{"formula": "hexagonal NaPbAs", "sg": "P63mc, hexagonal", "xc": "r²SCAN+rVV10", "bulk modulus [GPa]": 26}
{"formula": "TiTaP2", "sg": "P-3m1", "xc": "DFT-r2SCAN", "resistivity times mean free path along worst axis [×10⁻¹⁶ Ω m²]": 12.7}
{"formula": "monoclinic Ni2CoGa", "sg": "C2/m, monoclinic", "xc": "DFT-r2SCAN", "mean Bader charge (Ni) [e]": -0.19, "mean Bader charge (Co) [e]": 0.03, "mean Bader charge (Ga) [e]": 0.34}
{"formula": "monoclinic PbV(PO4)2", "sg": "C2/m, monoclinic", "xc": "r²SCAN+U", "formation energy [eV/atom]": -2.39}
{"formula": "monoclinic FeRhP6", "sg": "C2/m, monoclinic", "xc": "DFT-r2SCAN", "resistivity times mean free path along worst axis [×10⁻¹⁶ Ω m²]": 311}
{"formula": "trigonal ZrPd3Zn2", "sg": "P-3m1, trigonal", "xc": "DFT-r2SCAN", "field gradient Vzz (Zr) [×10²¹ V/m²]": -1.28, "field gradient's asymmetry (Zr)": 0.00, "quadrupole coupling size (Zr) [MHz]": 5.45, "highest NQR line (Zr) [MHz]": 1.64}
{"formula": "monoclinic LiCdCl3", "sg": "P21/m, monoclinic", "xc": "r²SCAN+rVV10", "electron mass (along b) [m_e]": 0.39, "electron mass (at 20° from [101]) [m_e]": 0.50, "electron mass (at 2° from [10−1]) [m_e]": 0.52}
{"formula": "cubic YNi4Ag", "sg": "F-43m, cubic", "xc": "DFT-r2SCAN", "colour CIELAB (L*)": 84, "colour CIELAB (a*)": -2, "colour CIELAB (b*)": 11, "colour CIELAB (C*)": 11}
{"formula": "cubic Ba3ZnO", "sg": "Pm-3m, cubic", "xc": "r²SCAN+rVV10", "shear modulus [GPa]": 15.1, "Young's modulus [GPa]": 39.4, "Poisson ratio": 0.31, "density [g/cm³]": 5.12, "hydrostatic bulk modulus [GPa]": 33.7, "universal anisotropy index": 0.03}
{"formula": "monoclinic Y3Ag4In2", "sg": "C2/m, monoclinic", "xc": "DFT-r2SCAN", "plasma frequency [eV]": 3.85, "rms Fermi velocity [×10⁵ m/s]": 4.91, "resistivity times mean free path [×10⁻¹⁶ Ω m²]": 17.3, "lowest plasma frequency [eV]": 3.29, "highest plasma frequency [eV]": 4.23, "resistivity times mean free path along best axis [×10⁻¹⁶ Ω m²]": 14.7}
{"formula": "PuPO", "sg": "Cmcm", "xc": "DFT-r2SCAN", "magnetisation [T]": 1.11, "spin polarisation at Fermi level [%]": 83}
{"formula": "monoclinic Ba3Sr2Pd2", "sg": "C2/m, monoclinic", "xc": "DFT-r2SCAN", "mean Bader charge (Ba) [e]": 0.88, "mean Bader charge (Sr) [e]": 0.67, "mean Bader charge (Pd) [e]": -1.99}
{"formula": "triclinic Cs2Co3ScF12", "sg": "P-1, triclinic", "xc": "r²SCAN+U", "formation energy [eV/atom]": -2.94}
{"formula": "V4Mo3Ru", "sg": "P4/mmm", "xc": "DFT-r2SCAN", "nearest neighbours (V–Mo) [Å]": 2.63, "nearest neighbours (V–Ru) [Å]": 2.63}
{"formula": "RuRhGa2", "sg": "Fm-3m", "xc": "DFT-r2SCAN", "permittivity at 633 nm (ε1)": 4.7, "permittivity at 633 nm (ε2)": 12}
{"formula": "rhombohedral NaZn4P3", "sg": "R-3m, rhombohedral", "xc": "DFT-r2SCAN", "electron density of states mass [m_e]": 1.6, "effective density of conduction states at 300 K [per cm³]": 5e+19, "distance to the next conduction band [eV]": 0.93, "hole mass [m_e]": 0.54, "hole density of states mass [m_e]": 1.1, "effective density of valence states at 300 K [per cm³]": 2.9e+19}
{"formula": "triclinic C6H12Li2O12S2", "sg": "P-1, triclinic", "xc": "r²SCAN+rVV10", "mean Bader basin volume (Li) [Å³]": 3.1, "mean Bader basin volume (H) [Å³]": 2.4, "mean Bader basin volume (C) [Å³]": 9.7, "mean Bader basin volume (O) [Å³]": 16.4, "mean Bader basin volume (S) [Å³]": 5.0}
{"formula": "TbAl3Cl12", "sg": "P3112", "xc": "r²SCAN+rVV10", "hole mass (in the ab plane) [m_e]": 33}
{"formula": "orthorhombic Ga3AsTe3", "sg": "Pmn21, orthorhombic", "xc": "r²SCAN + SOC", "valence spin splitting [meV]": 12, "valence spin splitting coefficient α [eV Å]": 0.29, "conduction spin splitting [meV]": 8, "conduction spin splitting coefficient α [eV Å]": 0.49}
{"formula": "orthorhombic Rh5Ge2Si", "sg": "Pbam, orthorhombic", "xc": "DFT-r2SCAN", "plasma frequency [eV]": 2.63, "rms Fermi velocity [×10⁵ m/s]": 2.50, "resistivity times mean free path [×10⁻¹⁶ Ω m²]": 19.5, "lowest plasma frequency [eV]": 2.01, "highest plasma frequency [eV]": 2.97, "resistivity times mean free path along best axis [×10⁻¹⁶ Ω m²]": 16.0}
{"formula": "monoclinic KSn(C2O4)F", "sg": "P21/c, monoclinic", "xc": "r²SCAN+rVV10", "elastic constant (C11) [GPa]": 28.1, "elastic constant (C12) [GPa]": 6.2, "elastic constant (C13) [GPa]": 12.4, "elastic constant (C22) [GPa]": 58.6, "elastic constant (C23) [GPa]": 15.2, "elastic constant (C33) [GPa]": 45.1}
{"formula": "monoclinic Y3Pt3Al8", "sg": "C2/m, monoclinic", "xc": "DFT-r2SCAN", "shear modulus [GPa]": 58.0, "Young's modulus [GPa]": 149, "Poisson ratio": 0.28, "density [g/cm³]": 6.95, "hydrostatic bulk modulus [GPa]": 114, "universal anisotropy index": 0.71}
{"formula": "orthorhombic LaAlO3", "sg": "Imma, orthorhombic", "xc": "DFT-r2SCAN", "hole mass (along b) [m_e]": 1.6, "hole mass (along a) [m_e]": 1.7, "hole mass (along c) [m_e]": 1.9}
{"formula": "triclinic C14H11ClN2O", "sg": "P-1, triclinic", "xc": "r²SCAN+rVV10", "volume [Å³/atom]": 9.8}
{"formula": "tetragonal NaCuRhF6", "sg": "P42nm, tetragonal", "xc": "r²SCAN+U", "energy above hull [meV/atom]": 23, "density [g/cm³]": 4.62}
{"formula": "trigonal CeMo2O8", "sg": "P-3m1, trigonal", "xc": "r²SCAN+rVV10", "field gradient Vzz (Ce) [×10²¹ V/m²]": 13.6, "field gradient's asymmetry (Ce)": 0.00, "field gradient Vzz (Mo) [×10²¹ V/m²]": 5.00, "field gradient's asymmetry (Mo)": 0.00, "quadrupole coupling size (Mo) [MHz]": 2.66, "highest NQR line (Mo) [MHz]": 0.797}
{"formula": "monoclinic K2Cr2SnS6", "sg": "C2/m, monoclinic", "xc": "DFT-r2SCAN", "Neel temperature [K]": 34, "mean field temperature [K]": 111, "Curie Weiss temperature [K]": 60, "magnon bandwidth [meV]": 42, "fastest magnon speed [km/s]": 5.1}
{"formula": "K3Np3HfS8", "sg": "R-3m", "case": "237Np Mössbauer spectrum", "xc": "r²SCAN+rVV10", "isomer shift against NpAl2 (Np) [mm/s]": 21}
{"formula": "tetragonal Zn2SnTe4", "sg": "P-42m, tetragonal", "xc": "r²SCAN+rVV10", "electrons per atom (filled shells, Zn 3d)": 10, "band centre from the Fermi level (filled shells, Zn 3d) [eV]": -6.98, "electrons per atom (filled shells, Sn 5s)": 1.4, "band centre from the Fermi level (filled shells, Sn 5s) [eV]": -8.14, "electrons per atom (filled shells, Sn 5p)": 2.2, "electrons per atom (filled shells, Te 5s)": 1.9}
{"formula": "RhPt2Ge4", "sg": "R-3m", "xc": "DFT-r2SCAN", "electrons per atom (filled shells, Rh 4d)": 8.4, "band centre from the Fermi level (filled shells, Rh 4d) [eV]": -2.85, "electrons per atom (filled shells, Pt 5d)": 8.9, "band centre from the Fermi level (filled shells, Pt 5d) [eV]": -4.30, "electrons per atom (filled shells, Ge 4s)": 1.5, "band centre from the Fermi level (filled shells, Ge 4s) [eV]": -8.93}
{"formula": "monoclinic SrMg3Au", "sg": "P21/m, monoclinic", "xc": "DFT-r2SCAN", "resistivity times mean free path along worst axis [×10⁻¹⁶ Ω m²]": 21.2}
{"formula": "orthorhombic Ru3Ir", "sg": "Pmm2, orthorhombic", "xc": "DFT-r2SCAN", "nearest neighbours (Ru–Ru) [Å]": 2.65, "nearest neighbours (Ru–Ir) [Å]": 2.66}